Compound; Space group; System; Method; Remark; Electron effective mass [m0]
tin(II) bromide; Pnma; under uniaxial strain of -1.5% in the [001] direction; r2SCAN+rVV10; -; 0.55
C8H26Al2N4; P-1; -; DFT (LDA); -; 1.11
chalcopyrite magnesium silicon nitride; I-42d; -; DFT-PBEsol; -; 0.42
PbS6SnSr4; C2/m; -; EV93; doubtful; 0.26
InPS; C2/m; -; TASK; -; 0.30
B2 barium sulfide; -; external pressure of 1.5 GPa; hybrid DFT (HSE06); -; 0.37
AgAlSTe; C2; C2-ordered; PBEsol+D3(BJ); -; 0.18
BaSrSn2Cl12; R-3m; -; DFT (r2SCAN); -; 0.43